| Formula | Symmetry | System | Method | Result |
|---|---|---|---|---|
| In3GaP4 | No. 156 | - | PET-OMat-S (machine-learned potential) | mean lattice thermal conductivity at 300 K 34.16 W/(m K); lattice thermal conductivity across the c axis at 300 K 35.43 W/(m K); lattice thermal conductivity along the c axis at 300 K 31.64 W/(m K); mean lattice thermal conductivity at 300 K with a single isotope of each element 34.53 W/(m K) |
| zinc-blende BeS | No. 216 | - | PET-OMat-S (machine-learned potential) | mean lattice thermal conductivity at 300 K 161.3 W/(m K); mean lattice thermal conductivity at 300 K with a single isotope of each element 174.3 W/(m K) |
| Al4P3As | No. 121 | +1.2% [001] uniaxial strain | PET-OMat-S (machine-learned potential) | mean lattice thermal conductivity at 300 K 40.51 W/(m K); lattice thermal conductivity across the c axis at 300 K 41.53 W/(m K); lattice thermal conductivity along the c axis at 300 K 38.49 W/(m K); mean lattice thermal conductivity at 300 K with a single isotope of each element 40.51 W/(m K) |
| GeSi2 | No. 74 | at a pressure of 2 GPa | PET-OMat-S (machine-learned potential) | mean lattice thermal conductivity at 300 K 47.92 W/(m K); mean lattice thermal conductivity at 300 K with a single isotope of each element 53.50 W/(m K) |